r2SCAN + spin-orbit coupling gives C₄H₁₄Cl₂N₂ in No. 14 an Eg (r2SCAN+SOC) of 5.96 eV.
DFT (r2SCAN) gives Ba1 O6 V2 in No. 12 a mean net atomic charge of Ba from Bader analysis of 1.67 e, a mean net atomic charge of V from Bader analysis of 2.32 e and a mean net atomic charge of O from Bader analysis of -1.05 e.
DFT (r2SCAN) predicts that Al6 Au12 Sr1 in No. 166 has a CIE 1976 lightness of 91, a CIELAB a* (+ red, − green) of -1, a CIE b* of 5 and a C* of 5.
r2SCAN+rVV10 gives Ag1 Sb2 Sn1 Te4 in No. 10 an unscreened intraband plasma energy of 5.36 eV, a smallest eigenvalue of the unscreened plasma frequency tensor of 5.06 eV, a lowest-energy plasmon of 15.49 eV, a plasmonic quality factor −ε1/ε2 at 633 nm of 0.48, a solar absorptance αs (opaque) of 27 % and a luminous transmittance of a 10 nm thick film of 11 %.
r2SCAN+rVV10 gives K3TlPu2S6 in C2/m an avg. Bader vol. (K) of 21.3 Å3, an avg. Bader vol. (Tl) of 29.4 Å3, an avg. Bader vol. (Pu) of 19.3 Å3 and an avg. Bader vol. (S) of 32.3 Å3.
DFT (r2SCAN) predicts that Ag1 Cu2 In2 Mg1 Y3 in No. 38 has an interband contribution to ε2 at 3 eV of 12 and an interband contribution to ε2 at 5 eV of 6.9.
r2SCAN+rVV10 predicts that Rb2CePaS4 in P2/m has a ΔEf of -1.91 eV/atom.
DFT (r2SCAN) predicts that Co1 Fe1 P2 V2 in No. 26 has a Fe–P nearest-neighbor distance of 2.19 angstrom, a Co–P nearest-neighbor distance of 2.20 angstrom and a V–P nearest-neighbor distance of 2.41 angstrom.
DFT (r2SCAN) predicts that Au1 Y1 Zr1 in No. 11 has a computed band gap of 0.00 eV.
DFT (r2SCAN) gives Ca4 P1 Sn1 in No. 123 a single-crystal elastic constant C11 of 70.8 GPa, a single-crystal elastic constant C12 of 32.4 GPa, a single-crystal elastic constant C13 of 15.4 GPa, a single-crystal elastic constant C33 of 87.9 GPa, a single-crystal elastic constant C44 of 17.3 GPa and a single-crystal elastic constant C66 of 37.4 GPa.
r2SCAN+U predicts that MnW(PO4)2 in P21/m has an electron density-of-states effective mass of 6.2 m_e, a 300 K effective density of conduction-band states NC of 3.9e+20 cm^-3, a separation between the lowest conduction band and the next one of the same spin of 0.93 eV, a hole mass of 5.9 m_e, a density of states effective mass of holes of 5.2 m_e and an effective density of states in the valence band at 300 K of 2.9e+20 cm^-3.
DFT (r2SCAN) gives K3EuSi3O8(OH)2 in Pnma an effective mass of holes in the c direction of 7.4 m_e and a hole effective mass along a of 8.9 m_e.
r2SCAN+rVV10 predicts that As2 Ba1 Zr1 in No. 166 has a Vzz at the Ba nucleus of -7.74 ×10²¹ V/m², a η of the EFG at Ba of 0.00, a size of the Ba NMR quadrupolar coupling CQ of 44.2 MHz, a highest-frequency Ba NQR line of 22.1 MHz, a Vzz at the Zr nucleus of -1.54 ×10²¹ V/m² and a η of the EFG at Zr of 0.00.
r2SCAN shifted to the HSE06 gap predicts that Cs2SnF4 in Cmcm has a computed absorption onset energy minus bandgap of 0.03 eV, an absorption threshold for vertical transitions at α = 10 μm⁻¹ of 2.76 eV, a direct absorption coefficient at 589 nm of 0.00 per μm and a limiting efficiency of a 0.5-micrometre-thick solar cell based on the direct absorption spectrum of 8.0 %.
DFT (r2SCAN) predicts that Ca2Ir4SnGe3 in P-4m2 has a R at λ = 450 nm of 50 %, a R at λ = 550 nm of 52 %, a R at λ = 633 nm of 59 % and a R at λ = 650 nm of 60 %.
r2SCAN+rVV10 predicts that Rb4LiI5 in R-3m has a mh (∥ ab) of 6.5 m_e.